[revPBE+D3(BJ)] Al3P2As [P3m1], +2.4% biaxial strain in the (0001) plane: effective mass of electrons = 0.33 m_e
[DFT (LDA)] Ga2AsBr [#160]: effective mass of electrons = 0.39 m_e
[PBEsol+D3(BJ)] In9Ga3Se6TeS5 [P31m]: effective mass of electrons = 0.10 m_e
[DFT-PBEsol] Sc2InGaO6 [#146], +2% biaxial strain in the (11-20) plane: effective mass of electrons = 0.46 m_e
[DFT-PBEsol] Y5Al3N8 [#12] (remark: doubtful: this method may have relaxed the cell to another structure than the given one): effective mass of electrons = 0.28 m_e
[DFT-PBEsol] Cu2AlInTe4 [#82]: effective mass of electrons = 0.06 m_e
[DFT-PBE] Li2TiWO6 [#25] (remark: doubtful): effective mass of electrons = 0.56 m_e
[DFT-PBEsol] Sn2S3Se [#46], +2% biaxial strain in the (001) plane, other dimensions held: effective mass of electrons = 0.40 m_e
[DFT-PBEsol] GeSiO4 [#31], +2.4% biaxial strain in the (001) plane, other dimensions held: effective mass of electrons = 0.32 m_e
[GLLB-SC] Cd3ZnS3Se [Pm]: effective mass of electrons = 0.15 m_e
[DFT-PBEsol] CdZnTe2 [R3m]: effective mass of electrons = 0.07 m_e
[DFT-PBEsol] BaSnGe3O9 [#188]: effective mass of electrons = 0.37 m_e
[DFT-PBEsol] cuprite Cu2O, +2.4% biaxial strain in the (001) plane, other dimensions held: effective mass of electrons = 0.92 m_e; vs observed: unstrained Cu2O (cuprite, Pn-3m): electron mass = 0.99 m_e (polaron mass, before polaron correction)
[DFT (LDA)] KTlI2 [#164]: effective mass of electrons = 0.32 m_e
[DFT-PBEsol] Y4Ga3AlN8 [#156]: effective mass of electrons = 0.25 m_e
[PW91] GaB3P4 [Amm2], Ima2 order: effective mass of electrons = 0.37 m_e
[PBE+D4] InGa2AlSe4 [#156], -2% biaxial strain in the (0001) plane: effective mass of electrons = 0.50 m_e
[DFT (LDA)] GaAlN2 [#156], -0.75% biaxial strain in the (11-20) plane: effective mass of electrons = 0.25 m_e
[DFT-PBEsol] Hf2Zr3O10 [#139], +2% biaxial strain in the (001) plane: effective mass of electrons = 0.80 m_e
[PBEsol+D3] Sn3GeSi2N8 [#6], -2% uniaxial strain along [001]: effective mass of electrons = 0.24 m_e
[MS2] Sc2AlBN4 [#6], on the lattice of Ga2AlBN4: effective mass of electrons = 0.99 m_e
[LAK] ScGaAl2N4 [#111]: effective mass of electrons = 0.48 m_e
[DFT-PBEsol] C [Fd-3m] (remark: doubtful: the result may have an error that comes from the set-up or the analysis): effective mass of electrons = 0.40 m_e; vs observed: electron mass = 0.386 m_e (diamond, single crystal, conductivity, time-resolved cyclotron resonance)
[DFT-PBEsol] Li2TaNbO6 [#146], +1.6% uniaxial strain along [0001], other dimensions held (remark: doubtful): effective mass of electrons = 1.35 m_e
[rev-vdW-DF2] Ta2O5 [Pmmn], -1.5% biaxial strain in the (100) plane: effective mass of electrons = 0.41 m_e
[DFT-PBE] Na2TaNbO6 [#123] (remark: doubtful): effective mass of electrons = 0.39 m_e
[DFT-PBEsol] zinc-blende HfC [F-43m] (remark: doubtful: the gap is so narrow that the bands may be inverted): effective mass of electrons = 0.47 m_e
[DFT (LDA)] ScGaN2 [R-3m], +3% uniaxial strain along [11-20] (remark: doubtful): effective mass of electrons = 0.50 m_e
[DFT-PBE] Ga2SiO5 [#58], -0.5% biaxial strain in the (010) plane: effective mass of electrons = 0.35 m_e
[DFT-PBEsol] tetragonal Sr2MgWO6: effective mass of electrons = 1.14 m_e
[DFT-PBEsol] BaSrHf2O6 [#123], +3% biaxial strain in the (110) plane: effective mass of electrons = 0.46 m_e
[DFT-PBE] Cu3TeS3Cl [R3m], +0.5% biaxial strain in the (11-20) plane: effective mass of electrons = 0.39 m_e